Computed values

MnCo5Ga6 in Immm was studied in r2SCAN, where its density of states within about 0.4 eV of the Fermi energy equals 0.450 states/eV per atom, its spin polarization ratio near the Fermi energy equals -0.21 % and its highest spin magnetic moment among all atomic sites equals 3.397 μ_B. In4PdSr in P2_1/m, monoclinic was studied in OFR2, where its density of states within about 0.4 eV of the Fermi energy equals 0.394 states/eV per atom. Within MS-PBEl, Sr2TaNb4CO8 in C2 (far pair) is found to have a density of states within about 0.4 eV of the Fermi energy of 0.184 states/eV per atom. Within r²SCAN+D3(BJ)-ATM, InZr3 in I4/mmm, tetragonal is found to have a density of states within about 0.4 eV of the Fermi energy of 0.881 states/eV per atom.